1. monoclinic HfO2, O(i), spin magnetic moments of 0 and 1 μB in charge states 0 and -1, respectively: HISS (remark: one charge is never the lowest (negative U); this method missed its lab check) acceptor ionization energy (0/-1) 3.50 eV, trap depth Ec − Et (0/-1) 3.07 eV
2. hydroxylated wurtzite ZnO(0001) with 5.6×10¹⁴ cm⁻² bridging OH groups, reaction O-H* + O-Sn(NMe2)3* → (O)2Sn(NMe2)2* + HNMe2 (later ligand exchange; following O-H* + Sn(NMe2)4 → O-Sn(NMe2)3* + HNMe2; the grafted Sn is bonded to one O and one OH of the surface), surface cell area 1.08 nm²: RPBE//r2SCAN+rVV10 (remark: not checked against measurements; the polar slab has an unscreened field) net reaction energy to the desorbed, separated products -0.95 eV, reaction energy ΔE before by-product desorption, products adsorbed -0.78 eV, desorption energy of the volatile product -0.17 eV
3. diamond (C), O(C), minimum-energy configuration at every charge state: r2SCAN meta-GGA (remark: the spin is unsure) P_min (q = 0), lowest principal value of the elastic dipole tensor Pij (P > 0 for expansion) -2.9 eV, second-largest principal component of the elastic dipole tensor for charge state 0 (positive if the defect expands the lattice) 17.7 eV, elastic dipole tensor, max. principal value (q = 0, > 0 for expansion) 21.3 eV
4. Mo (space group Im-3m, No. 229), substitutional Ti-Ti pair on Mo sites, 108-atom host supercell: PBEsol on rescaled r2SCAN geometries (remark: the same calculation in r2SCAN missed its lab check on indium's pairs in Cu and Ag) maximum binding energy among the configurations examined (attraction positive) -0.021 eV
5. otherwise H-covered Si(001)-2×1, reaction SbH3(g) → SbH2* + H* (dissociative adsorption) at neighbouring atoms of two dimers in one row (bare Si and bare Si), 2.36 nm² cell: r2SCAN+rVV10 (remark: this method missed its lab check on barriers; no saddle was found) Ea (relative to the path's starting point) 0.00 eV
6. fluorinated α-Al2O3(0001), with 10.2 F per nm², reaction Al* + 3 F* + 3 C2H6(g) → Al vacancy + Al(C2H5)3(g) + 3 HF(g) at a top Al atom (originally bonded to 3 F and 3 O), in a rebuilt form of the surface, 1.37 nm² cell: HSE06-D3(BJ)//r2SCAN+rVV10 (remark: r2SCAN+rVV10 missed its lab check on which materials etch; the starting site has a lower form; the surface has many rebuilt forms, and lower ones may exist) net reaction energy per atom removed 10.41 eV
7. (101) surface of α-cristobalite SiO2 with a single-silanol density of 4.9 nm⁻², surface O atom (bonded to Si, and to Si of the adsorbate; level with the adsorbate-free surface's top heavy atom) beside the adsorbed product of the step O-SiMe2(NMe2)* + H2O2 → O-SiMe2(OOH)* + HNMe2 (earlier: SiMe2(NMe2)2 binds at O-H and loses NMe2 as HNMe2), at a coverage of 0.61/nm²: HSE06 ΔSCF on r2SCAN+rVV10 geometries (remark: its lab check passed, but had no case like this; the product may have lower forms) O 1s core-electron binding energy (CEBE) from the adsorbate-free substrate's vacuum level on a scale anchored to one measured line 537.68 eV, oxygen 1s core-electron binding energy shift (ΔCEBE) from the same level in the substrate -0.27 eV
8. cubic Y2O3, As(i): DD-RSH-CAM (remark: a lower state may be missing; this method missed its lab check) highest stable charge state 5 e, lower limit of the stable charge states -3 e
9. hydroxylated bixbyite In2O3(111), with 3.4 bridging OH per nm², after adsorbing 2.3 HF per nm², 1.78 nm² cell: r2SCAN+rVV10 (remark: a rebuilt layer, which a real surface needn't reach) no. of broken back bonds (whole cell) 2
10. Ru (space group P63/mmc), solute Au on the (0001) surface, unreconstructed, with the B step (close-packed, with a triangular microfacet), on the vicinal (01-19) surface with terraces 10.5 Å wide on average, between A and B steps in turn, one Au per 8.1 Å of step: r2SCAN+rVV10 on rescaled PBEsol geometries (remark: not checked against measurements) energetic preference for the best step site over the best terrace site (positive for accumulation at steps) 0.15 eV, change in step line energy upon Au segregation from the terrace to the step edge -18 meV/Å, log10 enrichment factor of the preferred step site over the preferred terrace site from dilute-limit Boltzmann statistics at 25 °C 2.5, log10 enrichment factor of the preferred step site over the preferred terrace site from dilute-limit Boltzmann statistics at 200 °C 1.6, log10 enrichment factor of the preferred step site over the preferred terrace site from dilute-limit Boltzmann statistics at 400 °C 1.1
11. a-In–Ga–Zn–O with cation ratio In:Ga:Zn = 3:1:2, In atom (bonded to 6 O; 3.38 Å from the defect) at interstitial H (charge -1; as a hydroxyl; nearest metals Zn at 2.3 Å, Zn at 2.5 Å, In at 2.8 Å, In at 2.8 Å and Zn at 2.9 Å): HSE06 on r2SCAN geometries (remark: such values missed their lab check, which had only other elements; a learned potential made the glass; it may ionize in a larger cell; metals trap two of the electrons, and in HSE06 such forms are almost never as stable as charge +1) indium-115 quadrupolar coupling C_Q 244 MHz
12. hydroxylated anatase TiO2(001), OH_t density = 4.7 nm⁻² (t = terminal), reaction O-H* + InMe3 → O-InMe2* + CH4 (first ligand exchange), surface cell area 1.28 nm²: ωB97M-V//r2SCAN+rVV10 (remark: not checked against measurements; other bonds change too) reaction energy with both reactants and products at infinite separation -1.91 eV, reaction energy from separated reactants to adsorbed products, before desorption -1.95 eV, desorption energy of the volatile product 0.04 eV